Calculated properties

## A-La<sub>2</sub>O<sub>3</sub>, silicon–nitrogen defect pair (Si<sub>La</sub>–N<sub>O</sub>), defect charge +1, S = 1/2, O position (6 × La, d<sub>avg</sub> = 2.73 Å), ~Cs point symmetry
DD-PBE0 on HSE06 geometries results
remark: this charge is never the stable one
total lanthanum spin population: 0.05 electrons
total nitrogen spin population: 0.88 electrons
total oxygen spin population: 0.07 electrons
total silicon spin population: 0.00 electrons